| formula | symmetry | case | method | remark | O 1s BE shift referenced to the same crystallographic site in the pristine host [eV] | O 1s XPS chemical shift vs. the mean of all oxygen sites in the defect-free crystal [eV] |
|---|---|---|---|---|---|---|
| InGaZnO4 | P2/m | Si on Ga's site next to a vacancy of Ga, Ga and Zn ordered in rows, charge -2, atom: O with 1 Ga at 1.80 Å and 2 Zn at 1.89 to 2.00 Å, 2.2 Å from the defect | HSE06 ΔSCF on r²SCAN geometries | such values missed their lab check | -1.93 | -1.66 |